Calculated properties

| Compound | Case | Method | Remark | Conductivity effective mass along c (pristine host, rigid-band model, same electron density) [m_e] | Drude effective mass transverse to the c axis of the dopant-free host with the same number of electrons in rigid bands [m_e] |
|---|---|---|---|---|---|
| InGaZnO4 (R3m) with Br on 2.78% of the O sites (1.4×10²¹ cm⁻³) | crystal with Ga and Zn in separate layers, periodic array of neutral dopants, site beside 1 Ga and 3 Zn, at the undoped r2SCAN lattice, site symmetry m, no spin-orbit coupling | TASK on r²SCAN geometries | the same calculation in HSE06 missed its lab check | 0.557 | 0.444 |